DFT results

We ran rev-vdW-DF2 on neutral copper at an interstitial site in 2H-tungsten ditelluride (P6_3/mmc) (Te-rich limit, 24-atom supercell) and found that its formation enthalpy is 1.40 eV.
We ran r²SCAN on neutral niobium on the tungsten site in Nb2WCrN2 (P4mm) (24-site supercell, all Δμ = 0 relative to the elemental phases) and found that its formation enthalpy is -0.23 eV.
We ran GGA-PBE on a neutral Ta vacancy in TaNb2C3 (P2/m) (24-atom cell, from the pure elements) (remark: doubtful: it includes the strain energy of another functional's geometry) and found that its formation enthalpy is 4.74 eV.
When a neutral O vacancy (next to 1 Ti) in Pb2ZrTiO6 (P4mm) (30-atom cell, from the pure elements) is calculated with GGA-PBE, the formation enthalpy is 4.66 eV.
We ran WC on neutral gallium on the antimony site (next to 3 Ga and 1 In) in In2Ga3As3Sb2 (Cm) (30-site supercell, all Δμ = 0 relative to the elemental phases) (remark: doubtful: it includes the strain energy of another functional's geometry) and found that its formation enthalpy is 1.08 eV.
We ran PET-OMat-S (machine-learned potential) on a neutral platinum vacancy in 1T-PtSSe (27-site supercell, all Δμ = 0 relative to the elemental phases) (remark: doubtful: it includes the strain energy of another functional's geometry) and found that its formation enthalpy is 2.19 eV.
When the neutral silicon self-interstitial in GeSi3 (P2_1/m) (Ge-rich limit, 32-atom supercell) is calculated with GGA-PBEsol (remark: doubtful: it includes the strain energy of another functional's geometry), the formation enthalpy is 2.62 eV.
We ran GGA-PBEsol on neutral germanium on the silicon site (site 2 of 5) in Sn4Ge3Si5 (Cm) (36-site supercell, all Δμ = 0 relative to the elemental phases) and found that its formation enthalpy is -0.15 eV.
When a neutral tellurium vacancy (site 7 of 7) in GeBi3SbTe7 (P3m1) (36-site supercell, all Δμ = 0 relative to the elemental phases) is calculated with rVV10 (remark: doubtful), the formation enthalpy is 1.65 eV.
We ran PBE+D3(BJ) on a neutral S vacancy (site 2 of 4) in WMo3S8 (Pmm2) (24-atom cell, from the pure elements) and found that its formation enthalpy is 3.32 eV.
We ran GGA-PBEsol on a neutral Pb vacancy (site 2 of 3) in Pb3Ti2SnO9 (Pm) (30-atom cell, from the pure elements) and found that its formation enthalpy is 4.04 eV.
We ran vdW-DF2 on a neutral vanadium vacancy in CaCl2-type vanadium dioxide (O-rich limit, 24-atom supercell) (remark: doubtful: it includes the strain energy of another functional's geometry) and found that its formation enthalpy is -3.00 eV.
We ran BLYP on a neutral Ir vacancy in TiIrO4 (Cmmm) (24-atom cell, from the pure elements) (remark: doubtful: it includes the strain energy of another functional's geometry) and found that its formation enthalpy is 3.41 eV.
We ran r²SCAN on neutral calcium on the magnesium site in CaMgHf2P4 (P4/mmm) (64-site supercell, all Δμ = 0 relative to the elemental phases) and found that its formation enthalpy is -1.19 eV.
We ran PBE+rVV10L on a neutral nitrogen vacancy in rock-salt titanium nitride (Fm-3m) (Ti-rich limit, 32-atom supercell) (remark: doubtful: it includes the strain energy of another functional's geometry) and found that its formation enthalpy is -0.89 eV.
When a neutral N vacancy in willemite-II Si3N4 (I-43d) (28-atom cell, Si-rich) is calculated with GGA-PBE (remark: doubtful: it includes the strain energy of another functional's geometry), the formation enthalpy is 3.46 eV.